First-principles data

| Compound | Space group | System | Method | Remark | C_Q(³³S) [MHz] |
|---|---|---|---|---|---|
| wurtzite AlN | P63mc | Ge on Al's site next to S on N's site, charge -1, spin 1/2, about Cs symmetry, nucleus: S with 3 Al at 2.18 to 2.20 Å and 1 Ge at 2.52 Å, part of the defect, 2.52 Å from the atom with the most spin | r2SCAN on HSE06 geometries | the sign means little, as η is near 1 | 0.91 |